We ran r²SCAN+rVV10 on Cs2CeCu2Se4 (C2/m) and found that its effective hole mass parallel to b is 0.49 m₀ and its hole effective mass along [100] is 9.5 m₀.
When Tl3Ce2MnS6 (C2/m) is calculated with HSE06, the calculated energy band gap is 0.19 eV.
When Cs4SrPb3F12 (Im-3m) is calculated with r²SCAN, the electron band mass is 0.61 m₀.
We ran r²SCAN+rVV10 on Y3AlSe6 (Cmc21) and found that its electron band mass is 0.67 m₀.
When perovskite SrSnO3 (Pnma) is calculated with r²SCAN, the Sn 5s electron count per atom (filled states) is 0.6, the DOS-weighted average of E − E_VBM over occupied Sn 5s states is -6.47 eV, the Sn 5p electron count per atom (filled states) is 0.9, the DOS-weighted average of E − E_VBM over occupied Sn 5p states is -3.59 eV, the O 2p electron count per atom (filled states) is 5.2 and the DOS-weighted average of E − E_VBM over occupied O 2p states is -1.64 eV.
When K2Yb2BiAs (P4mm) is calculated with r²SCAN+rVV10, the K 3p electron count per atom (filled states) is 6.0, the DOS-weighted average of E − E_VBM over occupied K 3p states is -15.93 eV, the Yb 5d electron count per atom (filled states) is 1.5, the Yb 4f electron count per atom (filled states) is 13.9, the DOS-weighted average of E − E_VBM over occupied Yb 4f states is -0.07 eV and the Bi 6s electron count per atom (filled states) is 1.6.
When C20H26CoF8N4O10 (P-1) is calculated with r²SCAN+rVV10, the magnetization M is 0.04 Bohr magnetons per atom.
We ran r²SCAN+rVV10 shifted to the HSE06 gap on B3N3H3F3 (R-3c) and found that its ordinary refractive index at 589 nm is 1.57 and its refractive index along the c axis at 589 nm is 1.45.
Experiment gives Cu2O(SO4) (C2/m) a formation enthalpy of -927.6 kJ/mol (298 K). When Cu2O(SO4) (C2/m) is calculated with r²SCAN, the formation energy per atom is -1.09 eV/atom.
When GdYbAg2 (Fm-3m) is calculated with r²SCAN, the imaginary dielectric function ε2 (interband only) at 0.5 eV is 77, the imaginary dielectric function ε2 (interband only) at 0.75 eV is 44, the imaginary dielectric function ε2 (interband only) at 1 eV is 22, the imaginary dielectric function ε2 (interband only) at 1.25 eV is 17, the imaginary dielectric function ε2 (interband only) at 1.5 eV is 12 and the imaginary dielectric function ε2 (interband only) at 2 eV is 5.9.
We ran r²SCAN on PdTiO4 (Cmmm) and found that its 44 component of the elastic stiffness tensor in Voigt notation is 141 GPa, its 55 component of the elastic stiffness tensor in Voigt notation is 92.6 GPa and its 66 component of the elastic stiffness tensor in Voigt notation is 14.0 GPa.
When LaAg4In8 (I4/mmm) is calculated with r²SCAN, the In 5s electron count per atom (filled states) is 1.2, the EF-referenced center of mass of the occupied In 5s partial DOS is -5.61 eV, the In 5p electron count per atom (filled states) is 2.1 and the EF-referenced center of mass of the occupied In 5p partial DOS is -3.58 eV.
We ran r²SCAN+U on K2LaPuO4 (P2/m) and found that its largest on-site spin moment (sphere-integrated) is 4.43 μB.
We ran r²SCAN+rVV10 on C10H24N2NiO6 (C2) and found that its magnetisation μ0M is 0.064 T.
When ordered Ba0.5Ca0.5As (P-62m) is calculated with r²SCAN+rVV10, the elastic shear modulus is 22.5 GPa, the Young's modulus is 57.7 GPa, the Poisson's ratio σ is 0.28, the density is 4.38 g/cm^3, the modulus of hydrostatic compression is 43.9 GPa and the universal anisotropy factor AU is 0.04.
When (C4H4N2)(C6H2O4Cl2) (P-1) is calculated with r²SCAN+rVV10, the formation energy per atom is -0.28 eV/atom.